Calculated properties

formula	space group	functional	result
Fe2Ni	Pnma	r2SCAN	states at the Fermi level per eV per atom of its element (Fe 3d) 0.54; states at the Fermi level per eV per atom of its element (Ni 3d) 0.48
La2Pd2Zn	P4/mbm	r2SCAN	states at the Fermi level per eV per atom of its element (La 5d) 0.88; states at the Fermi level per eV per atom of its element (La 4f) 0.090; states at the Fermi level per eV per atom of its element (Pd 4d) 0.087; states at the Fermi level per eV per atom of its element (Zn 3d) 0.005
V3Mo2Cr2	C2/m	r2SCAN	states at the Fermi level per eV per atom of its element (V 3d) 0.75; states at the Fermi level per eV per atom of its element (Mo 4d) 0.34; states at the Fermi level per eV per atom of its element (Cr 3d) 0.52
Cu4Zn	I4/m	r2SCAN	states at the Fermi level per eV per atom of its element (Cu 3d) 0.088; states at the Fermi level per eV per atom of its element (Zn 3d) 0.008
ZrNi2Au	I-4m2	r2SCAN	states at the Fermi level per eV per atom of its element (Zr 4d) 0.39; states at the Fermi level per eV per atom of its element (Ni 3d) 0.21; states at the Fermi level per eV per atom of its element (Au 5d) 0.033
Th2Pt3CuAl4	P-4m2	r2SCAN	states at the Fermi level per eV per atom of its element (Th 6d) 1.01; states at the Fermi level per eV per atom of its element (Th 5f) 0.25; states at the Fermi level per eV per atom of its element (Pt 5d) 0.24; states at the Fermi level per eV per atom of its element (Cu 3d) 0.12; states at the Fermi level per eV per atom of its element (Al 3p) 0.49
Zr4IrZn3	Pmmm	r2SCAN	states at the Fermi level per eV per atom of its element (Zr 4d) 0.79; states at the Fermi level per eV per atom of its element (Ir 5d) 0.58; states at the Fermi level per eV per atom of its element (Zn 3d) 0.009
La2Zn4SnGe3	P-4m2	r2SCAN	states at the Fermi level per eV per atom of its element (Ge 4p) 0.18
La2NSe	R3m	r2SCAN	states at the Fermi level per eV per atom of its element (La 5d) 0.39; states at the Fermi level per eV per atom of its element (La 4f) 0.050; states at the Fermi level per eV per atom of its element (N 2p) 0.047; states at the Fermi level per eV per atom of its element (Se 4p) 0.027
AuZn6Ga12	R-3	r2SCAN	states at the Fermi level per eV per atom of its element (Au 5d) 0.064; states at the Fermi level per eV per atom of its element (Zn 3d) 0.012; states at the Fermi level per eV per atom of its element (Ga 4s) 0.076; states at the Fermi level per eV per atom of its element (Ga 4p) 0.27
Sc5Ag	Cm	r2SCAN	states at the Fermi level per eV per atom of its element (Sc 3d) 0.65; states at the Fermi level per eV per atom of its element (Ag 4d) 0.053
Mg4PdGa3	P4/mmm	r2SCAN	states at the Fermi level per eV per atom of its element (Pd 4d) 0.18; states at the Fermi level per eV per atom of its element (Ga 4s) 0.12; states at the Fermi level per eV per atom of its element (Ga 4p) 0.50
La6PtSn2	P-62m	r2SCAN	states at the Fermi level per eV per atom of its element (La 5d) 0.97; states at the Fermi level per eV per atom of its element (La 4f) 0.097; states at the Fermi level per eV per atom of its element (Pt 5d) 0.14; states at the Fermi level per eV per atom of its element (Sn 5s) 0.018; states at the Fermi level per eV per atom of its element (Sn 5p) 0.28
Ca2Zn2Ga	C2/c	r2SCAN	states at the Fermi level per eV per atom of its element (Ca 3d) 0.37; states at the Fermi level per eV per atom of its element (Zn 3d) 0.006; states at the Fermi level per eV per atom of its element (Ga 4s) 0.026; states at the Fermi level per eV per atom of its element (Ga 4p) 0.36
ordered La3BiTe1.5Se0.5	C2/m	r2SCAN+rVV10	states at the Fermi level per eV per atom of its element (La 5d) 0.62; states at the Fermi level per eV per atom of its element (La 4f) 0.13; states at the Fermi level per eV per atom of its element (Bi 6s) 0.003; states at the Fermi level per eV per atom of its element (Bi 6p) 0.075; states at the Fermi level per eV per atom of its element (Te 5s) 0.003; states at the Fermi level per eV per atom of its element (Te 5p) 0.054
HfVCAs	P-3m1	r2SCAN	states at the Fermi level per eV per atom of its element (Hf 5d) 0.31; states at the Fermi level per eV per atom of its element (V 3d) 0.51; states at the Fermi level per eV per atom of its element (C 2p) 0.044; states at the Fermi level per eV per atom of its element (As 4s) 0.009; states at the Fermi level per eV per atom of its element (As 4p) 0.089